First-principles data

Formula, Symmetry, Case, Method, Electron work function [eV]
rhombohedral GaHf2N (10-11), No. 166, "terminated by a half layer of Ga, with Hf beneath", r2SCAN, 3.96
tetragonal Al8Mn4Zr (101), No. 139, "ZrMn2Al2-terminated, with Al beneath", r2SCAN, 4.20
rhombohedral InSbSe2 (10-14), No. 166, "InSbSe2-terminated, with InSbSe2 beneath", r²SCAN+rVV10, 4.01
Zr8N5, P-4m2, "(101) surface, ending in Zr2N over Zr2N2", r2SCAN, 2.81
tetragonal CrNb4Si3 (100), No. 140, "Nb-terminated, with Si beneath", r2SCAN, 4.40
tetragonal PaP2 (100), No. 129, "terminated by a half layer of PaP2, with PaP2 beneath", r2SCAN, 4.73
η-Ta2N3 (101), No. 62, "N-terminated, with N and N beneath", r2SCAN, 5.18
tetragonal AlInZn2La (001), No. 119, "terminated by a half layer of La, with Zn beneath", r2SCAN, 2.38
NbNiGe, Pnma, "(100) surface, ending in Ni over Ge", r2SCAN, 4.65
cubic AgPd4Ca (110), No. 216, "CaPd2Ag-terminated, with 2 Pd beneath", r2SCAN, 3.76
rhombohedral AlFe3Ge (01-12), No. 166, "FeAl-terminated, with 2 Fe beneath", r2SCAN, 4.47
triclinic AgV2P4O14 (01-1), No. 2, "O-terminated, with P and O beneath", r2SCAN, 8.03
tetragonal Ta3ZrC4 (001), No. 139, "Ta2C2-terminated, with ZrTaC2 beneath", r2SCAN, 3.60
SmTl3, Pm-3m, "(100) surface, ending in 2 Tl over SmTl", r2SCAN, 4.06
Cr6C2N, P-31m, "(10-10) surface, ending in Cr2C over Cr2C", r2SCAN, 4.20
orthorhombic PtY2 (100), No. 62, "terminated by a half layer of Y, with Y and Pt beneath", r2SCAN, 2.75